Calculated properties

r2SCAN predicts that tetragonal La2NiPt3Sb4 in P-4m2, tetragonal has a states at the Fermi level of 0.32 per eV per atom. r2SCAN predicts that cubic Zr4As3 in I-43d, cubic has a bulk modulus of 135 GPa. HSE06 predicts that monoclinic PtTiF6 in C2/m, monoclinic has a calculated band gap of 3.1 eV. HSE06 predicts that Ru5Sn7 in I4mm has a calculated band gap of 0.0 eV. r2SCAN+rVV10 predicts that LaY3Sb4 in Cmmm has a formation energy of -1.4 eV/atom. HSE06 gives Rb6OSe2 in P-3m1 a calculated band gap of 2.7 eV. r2SCAN gives rhombohedral TlBe2(BO3)F2 in R32, rhombohedral a mean Bader basin volume (Tl) of 30.1 Å³, a mean Bader basin volume (Be) of 1.3 Å³, a mean Bader basin volume (B) of 1.7 Å³, a mean Bader basin volume (O) of 14.9 Å³ and a mean Bader basin volume (F) of 16.0 Å³. r2SCAN+rVV10 gives RbGa(NH2)4 in P4/n a formation energy of -0.5 eV/atom.